DFT results

| crystal | space group | theory | remark | result |
|---|---|---|---|---|
| TiPdS₂ | No. 187 | DFT (PBEsol) | - | elastic constant C13 71.42 GPa; elastic constant C33 427.4 GPa; elastic constant C44 15.73 GPa; Poisson's ratio (Hill average) 0.343; longitudinal speed of sound in a polycrystal 5.340 km/s; transverse speed of sound in a polycrystal 2.609 km/s |
| Ru4Co5 | I4/mmm | DFT (PBEsol) | - | elastic constant C13 206.6 GPa; elastic constant C33 446.4 GPa; elastic constant C44 229.8 GPa; largest spin moment on one atom 0.379 μB; Poisson's ratio (Hill average) 0.247; longitudinal speed of sound in a polycrystal 6.900 km/s |
| MoFe₂Ni₅ | No. 139 | DFT (PBEsol) | doubtful | elastic constant C13 182.3 GPa; elastic constant C33 340.1 GPa; elastic constant C44 146.7 GPa; largest spin moment on one atom 2.246 μB; Poisson's ratio (Hill average) 0.306; longitudinal speed of sound in a polycrystal 6.257 km/s |
| MgSnBr₆ | No. 149 | DFT (PBEsol) | - | elastic constant C13 20.14 GPa; elastic constant C33 55.03 GPa; elastic constant C44 15.47 GPa; Poisson's ratio (Hill average) 0.287; longitudinal speed of sound in a polycrystal 3.297 km/s; transverse speed of sound in a polycrystal 1.802 km/s |